Computed values

compound, symmetry, theory, bulk modulus [GPa]
CsHAs2MoO9, "P21/c, monoclinic", r2SCAN, 20